Simulation summary

Formula, Case, Functional, Remark, "Adsorption energy, defined as E(adsorbate/surface) − E(surface) − E(free adsorbate) [eV]"
MeNH2 adsorbed on α-quartz SiO2(0001) with 9.7 geminal silanols per nm², "undissociated, 0.70 molecules/nm²", rev-vdW-DF2//r2SCAN+rVV10, the same calculation in r2SCAN+rVV10 missed its lab check, -0.72